[r2SCAN meta-GGA] trigonal TiZnF6 (space group P-31c), hafnium atom occupying a titanium lattice site (HfTi), 1 of 6 replaced: a = 4.991 Å, lattice constant c = 9.275 Å, mean dopant–neighbour distance over the 6 closest atoms = 2.001 Å, ΔV/V (per-atom volumes) = 1.757 %
[DD-PBE0] chalcopyrite SnZnP2: calculated widest gap in the density of states around EF = 1.281 eV, calculated energy gap between occupied and unoccupied states = 1.281 eV [measured: band gap 1.45 eV (298 K)]
[PBEsol+DMFT] tetragonal CoRbF3 (space group P4/mmm), copper atom occupying a cobalt lattice site (CuCo), 1 of 6 replaced: largest persistent d-electron local moment in the paramagnet = 2.925 μB, largest instantaneous d-shell magnetic moment = 2.938 μB
[HSE06 hybrid DFT] orthorhombic BiWSc2O8(010) slab (space group Cmmm), 6.9 Å thick film: average DOS within approximately ±0.2 eV of the Fermi level = 0.121 states/eV per atom